DFT results

Calculations on a pair made of zirconium incorporated on the aluminum sublattice and calcium incorporated on the aluminum sublattice (Zr_Al–Ca_Al) in α-Al2O3 (space group R-3c) (-1 charge state, S = 1/2, symmetry close to C3) with PBEsol on HSE06 geometries yield a net unpaired spin on all aluminum atoms combined of 0.03 electrons, a net unpaired spin on all calcium atoms combined of 0.07 electrons, a net unpaired spin on all oxygen atoms combined of 0.29 electrons and a net unpaired spin on all zirconium atoms combined of 0.61 electrons. Calculations on beryllium incorporated on the aluminum sublattice (Be_Al) in AlN (q = 0, S = 1/2, approximately C_3v symmetry) with r2SCAN on HSE06 geometries yield a net unpaired spin on all aluminum atoms combined of 0.00 electrons, a net unpaired spin on all beryllium atoms combined of 0.00 electrons and a net unpaired spin on all nitrogen atoms combined of 0.99 electrons.